Formula & Symmetry & System & Functional & Density of electronic states g(E) within roughly 0.4 eV on either side of the Fermi level [states/eV per atom] \\
\hline
Pd9CuSn2 & P4/mmm & Ga substituting for Sn, 1 in 4 & HSEsol & 0.559 \\
ZrWC$_2$ & P3, no. 143 & substitutional vanadium on the Zr site (6-fold site), 1/9 substitution & DFT-r2SCAN & 0.382 \\